{"formula": "orthorhombic Mg1 Ni1 Pt2", "sg": "Cmmm", "xc": "r²SCAN + SOC", "orbital moments (spins along c, Ni) [μB]": 0.034, "orbital moments (spins along c, Pt) [μB]": 0.043, "orbital moments (spins along b, Ni) [μB]": 0.047, "orbital moments (spins along b, Pt) [μB]": 0.041}
{"formula": "monoclinic Br5 K1 Mn1 Sr1", "sg": "C2/c", "xc": "r²SCAN + SOC", "orbital moments (spins along [1 0 0.34], Mn) [μB]": 0.014, "orbital moments (spins along b, Mn) [μB]": 0.012}
{"formula": "tetragonal Cr1 Ni1 Pd2", "sg": "P4/mmm", "xc": "r²SCAN + SOC", "orbital moments (spins along c, Cr) [μB]": 0.011, "orbital moments (spins along a, Cr) [μB]": 0.009}
{"formula": "Sc3CrAl3Si2", "sg": "P-62m", "xc": "r²SCAN + SOC", "orbital moments (spins along a, Sc) [μB]": -0.002, "orbital moments (spins along a, Cr) [μB]": -0.003, "orbital moments (spins along c, Sc) [μB]": -0.002, "orbital moments (spins along c, Cr) [μB]": -0.009}
{"formula": "Fr3MnO4", "sg": "Imm2", "xc": "r²SCAN + SOC", "orbital moments (spins along [1 0 −0.44], Mn) [μB]": -0.024, "orbital moments (spins along [102], Mn) [μB]": -0.022}
{"formula": "tetragonal I1 Se1 V1", "sg": "I-4m2", "xc": "r²SCAN + SOC", "orbital moments (spins along c, V) [μB]": 0.003, "orbital moments (spins along c, Se) [μB]": 0.008, "orbital moments (spins along c, I) [μB]": 0.010, "orbital moments (spins along a, Se) [μB]": 0.009}
{"formula": "Mn4NiPt5", "sg": "Pmmm", "xc": "r²SCAN + SOC", "orbital moments (spins along c, Ni) [μB]": 0.027}
{"formula": "tetragonal Cr1 Zn1 Zr2", "sg": "P4/mmm", "xc": "r²SCAN + SOC", "orbital moments (spins along c, Zr) [μB]": -0.016, "orbital moments (spins along a, Zr) [μB]": -0.013}
{"formula": "monoclinic Fe1 Ni2", "sg": "C2/m", "xc": "r²SCAN + SOC", "orbital moments (spins along b, Fe) [μB]": 0.053, "orbital moments (spins along c, Fe) [μB]": 0.056}
{"formula": "tetragonal Cu1 Mn1 Ni14", "sg": "P4/mmm", "xc": "r²SCAN + SOC", "orbital moments (spins along c, Mn) [μB]": 0.014, "orbital moments (spins along a, Mn) [μB]": 0.016}
{"formula": "tetragonal Fe1 Mg1 Pt6", "sg": "P4/mmm", "xc": "r²SCAN + SOC", "orbital moments (spins along c, Fe) [μB]": 0.058, "orbital moments (spins along a, Fe) [μB]": 0.048}
{"formula": "CrTaO4", "sg": "P2/c", "xc": "r²SCAN + SOC", "orbital moments (spins along [0.22 0 1], Cr) [μB]": -0.031}
{"formula": "rhombohedral Cr1 Fe1 O3", "sg": "R-3", "xc": "r²SCAN + SOC", "orbital moments (spins along c, Fe) [μB]": 0.021, "orbital moments (spins along a, Fe) [μB]": 0.022}
{"formula": "monoclinic Cr2 Na2 S6 Sn1", "sg": "C2/m", "xc": "r²SCAN + SOC", "orbital moments (spins along [1 0 0.11], Cr) [μB]": -0.017, "orbital moments (spins along [0.19 0 1], Cr) [μB]": -0.017}
{"formula": "rhombohedral Fe1 La2 Ru3", "sg": "R-3m", "xc": "r²SCAN + SOC", "orbital moments (spins along c, La) [μB]": -0.007, "orbital moments (spins along c, Ru) [μB]": 0.046, "orbital moments (spins along a, Ru) [μB]": 0.038}
{"formula": "orthorhombic Cr1 Ni2 S4", "sg": "Imma", "xc": "r²SCAN + SOC", "orbital moments (spins along c, Cr) [μB]": -0.013, "orbital moments (spins along b, Cr) [μB]": -0.013}
{"formula": "orthorhombic B4 Cr1 Ti1", "sg": "Immm", "xc": "r²SCAN + SOC", "orbital moments (spins along a, Ti) [μB]": -0.009, "orbital moments (spins along a, Cr) [μB]": -0.013, "orbital moments (spins along c, Cr) [μB]": -0.008}
{"formula": "tetragonal As2 La1 Mn2", "sg": "I4/mmm", "xc": "r²SCAN + SOC", "orbital moments (spins along c, Mn) [μB]": 0.019, "orbital moments (spins along a, Mn) [μB]": 0.020}
{"formula": "TiAl3-type VPd3", "xc": "r²SCAN + SOC", "orbital moments (spins along [1 −1 0], V) [μB]": 0.016, "orbital moments (spins along c, V) [μB]": 0.009}
{"formula": "Zr4Fe3Rh", "sg": "Pmmm", "xc": "r²SCAN + SOC", "orbital moments (spins along a, Rh) [μB]": 0.019, "orbital moments (spins along c, Rh) [μB]": 0.016}
{"formula": "orthorhombic Mn1 Pd2", "sg": "Pnma", "xc": "r²SCAN + SOC", "orbital moments (spins along b, Mn) [μB]": 0.015, "orbital moments (spins along a, Mn) [μB]": 0.014}
{"formula": "tetragonal Fe2 Ga1 V1", "sg": "P4/mmm", "xc": "r²SCAN + SOC", "orbital moments (spins along c, Fe) [μB]": 0.044, "orbital moments (spins along a, Fe) [μB]": 0.043}
{"formula": "monoclinic Co1 Cu1 O1 S1", "sg": "P2_1/m", "xc": "r²SCAN + SOC", "orbital moments (spins along [0.43 0 1], Cu) [μB]": 0.059, "orbital moments (spins along [0.43 0 1], Co) [μB]": 0.094, "orbital moments (spins along [0.43 0 1], O) [μB]": -0.002, "orbital moments (spins along [0.43 0 1], S) [μB]": 0.002}
{"formula": "Nb7Co6", "sg": "R-3m", "xc": "r²SCAN + SOC", "orbital moments (spins along [211], Co) [μB]": 0.060}
{"formula": "CrFe2Ir9", "sg": "P4/mmm", "xc": "r²SCAN + SOC", "orbital moments (spins along [110], Cr) [μB]": 0.034, "orbital moments (spins along [110], Fe) [μB]": 0.096}
{"formula": "FeRh4Ga5", "sg": "P4/mmm", "xc": "r²SCAN + SOC", "orbital moments (spins along a, Fe) [μB]": 0.057}
{"formula": "orthorhombic Mn1 Sb1 Sn1", "sg": "Fddd", "xc": "r²SCAN + SOC", "orbital moments (spins along c, Mn) [μB]": 0.044, "orbital moments (spins along c, Sb) [μB]": 0.009, "orbital moments (spins along b, Mn) [μB]": 0.029, "orbital moments (spins along b, Sb) [μB]": 0.003}
{"formula": "tetragonal Fe1 Ru5 V4", "sg": "P4/mmm", "xc": "r²SCAN + SOC", "orbital moments (spins along c, Fe) [μB]": 0.067, "orbital moments (spins along a, Fe) [μB]": 0.068}
{"formula": "cubic F6 Fe1 In2 Na1", "sg": "Fm-3m", "xc": "r²SCAN + SOC", "orbital moments (spins along c, Fe) [μB]": 0.013, "orbital moments (spins along a, Fe) [μB]": 0.013}
{"formula": "monoclinic In1 Mn1 Sc1 Se3", "sg": "P2_1/m", "xc": "r²SCAN + SOC", "orbital moments (spins along [1 0 −0.15], Mn) [μB]": 0.021, "orbital moments (spins along b, Mn) [μB]": 0.020}
{"formula": "Ti2FeP", "sg": "P21/m", "xc": "r²SCAN + SOC", "orbital moments (spins along b, Fe) [μB]": 0.040}
{"formula": "tetragonal ordered Zr0.5Ti0.5Fe", "sg": "P4/mmm", "xc": "r²SCAN + SOC", "orbital moments (spins along c, Zr) [μB]": -0.028, "orbital moments (spins along c, Ti) [μB]": -0.022, "orbital moments (spins along c, Fe) [μB]": 0.055, "orbital moments (spins along a, Zr) [μB]": -0.022, "orbital moments (spins along a, Ti) [μB]": -0.026, "orbital moments (spins along a, Fe) [μB]": 0.055}